Simulation summary

Q: What does DFT-r2SCAN give for Na4Yb2GeP4 [Cc]?
A: The states at the Fermi level is 0.40 per eV per atom.

Task: estimate the DFT-r2SCAN result for La2AgZn3Ga4 [P-4m2].
Answer: states at the Fermi level 0.34 per eV per atom

Q: What does DFT-r2SCAN give for TiNbAu4 [P4/mmm]?
A: The states at the Fermi level is 0.68 per eV per atom.

Task: estimate the DFT-r2SCAN result for Pd8Au3 [C2/m].
Answer: states at the Fermi level 1.19 per eV per atom

Task: estimate the DFT-r2SCAN result for HfNbAl6 [P4/mmm].
Answer: states at the Fermi level 0.22 per eV per atom

Task: estimate the DFT-r2SCAN result for Er2ReB6 [Pbam].
Answer: states at the Fermi level 0.19 per eV per atom

Q: What does DFT-r2SCAN give for U2Os3Si5 [C2/c]?
A: The states at the Fermi level is 0.49 per eV per atom.

Q: What does DFT-r2SCAN give for Y5ZnIn4 [P4/mmm]?
A: The states at the Fermi level is 0.41 per eV per atom.

Q: What does DFT-r2SCAN give for Ca2IrPdAl4 [Amm2]?
A: The states at the Fermi level is 0.43 per eV per atom.

Q: What does DFT-r2SCAN give for SrMgAg2Ga [Imm2]?
A: The states at the Fermi level is 0.53 per eV per atom.

Task: estimate the DFT-r2SCAN result for Mg3Mn2Ga [Fd-3m].
Answer: states at the Fermi level 0.38 per eV per atom

Q: What does DFT-r2SCAN give for Au2ZnSn [P21/m]?
A: The states at the Fermi level is 0.33 per eV per atom.